Computed values

Zr$_5$Co$_2$Ga (space group I4/mcm), point defect $\mathrm{Zn_{Ga}}$, substituted fraction x = 1/4
functional: DFT (r2SCAN)
density of states within about 0.4 eV of the Fermi level: 1.015 states/eV per atom

BiFeO$_3$ (BFO) (space group R-3), point defect $\mathrm{Sb_{Bi}}$, substituted fraction x = 1/8
functional: DFT (r2SCAN)
calculated widest gap near the Fermi level: 1.341 eV
calculated gap between filled and empty levels: 1.341 eV